At the PET-MAD-S 1.6 (machine-learned potential) level, a (100)-oriented surface of TiZrGe2Si2 [C2, #5] (6.5 Å film) shows a surface formation energy of 1.53 J/m^2. At the PET-OMat-S (machine-learned potential) level, V_{Al}⁰ (next to 4 As) in Al5PAs3Sb [R3m, #160] (40-atom cell, from the pure elements) shows a formation energy E_f of 3.39 eV. At the DFT-PBEsol level, a (11-20)-oriented surface of BAlAsSb [P3m1, #156] (5.6 Å film) shows a surface formation energy of 0.10 J/m^2. At the PET-OMat-S (machine-learned potential) level, In2GaAl2Sb5 [Cm] shows a compression modulus of 43 GPa.